First-principles data

Crystal	Theory	Energy from the start [eV]
Si: the Si(001) surface with 1 C, 1 O and 2 H added, and 1 Si removed, structure b71b58	PBEsol	-3.81
SiC: 4H-SiC with 1 C, 2 N and 1 P added, and 3 Si removed, structure 9ea45c	PBEsol	-1.56
SiO2: α-quartz with 1 C, 1 Na and 1 O added, in charge state +1, structure 00f8c6	r²SCAN	-0.19
GaN: GaN with 2 Ga and 1 Mg added, in charge state +2, structure b66c9e	r²SCAN	1.06
TiN: the TiN(001) surface with 1 N, 1 Si and 1 Ti added, structure b785c9	PBEsol	-0.24
HfO2: monoclinic HfO2 with 1 F and 2 H added, in charge state +1, structure d8cf3d	PBEsol	-0.37
WS2: monolayer WS2 with 1 O and 2 H added, and 2 W removed, structure 11471d	PBEsol	0.85
Al2O3: α-Al2O3 with 1 Hf added, and 1 Al and 2 O removed, in charge state +1, structure d0318a	PBEsol	0.12